Y₆Cu₄AgAu [I4/mmm] by WC -> D(E) averaged from about 0.4 eV below to about 0.4 eV above EF 0.712 states/eV per atom, enthalpy of mixing ΔH_mix from the P4/mmm end members Y₃Cu₂Au and Y₃Cu₂Ag -1.303 meV/atom
BiTeSe4 [P2/m], sheet, 1 layer by r2SCAN+D3(BJ) -> workfunction 5.84 eV
Y₆C₂PS₃ [C2/m] by PBEsol -> heat of formation -1.58 eV/atom
Cu₂HgGeSe₂Te₂ [C2], indium on the mercury site (In_Hg), 1 in 4 by r2SCAN -> D(E) averaged from about 0.4 eV below to about 0.4 eV above EF 0.179 states/eV per atom
ScRhSi3 [Cmmm], (100) surface, 7.8 Å film by r2SCAN -> avg. NN distance rNN 2.439 angstrom, z_max − z_min of the slab's atomic positions 6.204 angstrom, smallest interatomic separation 2.267 angstrom
PtTeCl₂ [P2₁/m], selenium on the chlorine site (Se_Cl) (1-fold site), 1 in 16 by r2SCAN+rVV10 -> calculated largest energy gap near the Fermi level 1.016 eV, calculated ε(lowest unoccupied) − ε(highest occupied) 0.000 eV
K₄Ta₃NbO₁₂ [Im3̄m] by SCAN+rVV10 -> calculated largest energy gap near the Fermi level 2.360 eV, calculated ε(lowest unoccupied) − ε(highest occupied) 2.360 eV
Pt₂Cu₃Zn₃ [Pmmm], neutral zinc vacancy defect (Vac_Zn) (site 1 of 3), 32-atom cell, from the pure elements by HSE06 (remark: doubtful: it includes the strain energy of another functional's geometry) -> E_f 1.56 eV
K₄ZnBi₂ [C222₁], arsenic on the bismuth site (As_Bi), 1 in 8 by r2SCANh -> calculated largest energy gap near the Fermi level 1.231 eV, calculated ε(lowest unoccupied) − ε(highest occupied) 1.231 eV
CaMgSn₆ [P4/mmm], tantalum on the calcium site (Ta_Ca), 1 in 4 by BEEF-vdW (remark: doubtful: it includes the strain energy of another functional's geometry) -> substitution energy E_sub 2.88 eV
alpha-cristobalite silica (101), 4.1 Å film by PBEsol -> CBM depth below vacuum 2.77 eV; vs experimental value: SiO2 (phase not stated): electron affinity 0.9 eV
Hf₅S₄Se₆ [P1̄], chlorine on the sulfur site (Cl_S) (site 2 of 2), 1 in 8 by LDA (remark: doubtful: it includes the strain energy of another functional's geometry) -> substitution energy E_sub -0.38 eV
C40 chromium disilicide [P6₂22], gold on the silicon site (Au_Si), 1 in 18 by r2SCAN -> net spin magnetization integrated over the cell 3 μB, highest spin magnetic moment among all atomic sites 0.927 μB
InPS₃ [Immm] by HSE06 -> cell length a 7.149 angstrom, unit-cell edge length b 8.085 angstrom, lattice constant c 8.969 angstrom, ρ 3.100 g/cc, avg. NN distance rNN 2.260 angstrom, mean separation ⟨d⟩ between phosphorus and its 4 closest neighbors 2.045 angstrom
V₄Al₅ [I4/mmm] by PBEsol -> D(E) averaged from about 0.4 eV below to about 0.4 eV above EF 0.718 states/eV per atom, shear modulus (VRH average) 64.17 GPa, Young's modulus (Voigt–Reuss–Hill average) 167.3 GPa, second-order elastic constant C11 245.5 GPa, second-order elastic constant C12 60.51 GPa, second-order elastic constant C13 118.5 GPa
Ra₄Mg₄Sb₃PH₄ [P3m1] by SOGGA -> volume 24.6 Å^3/atom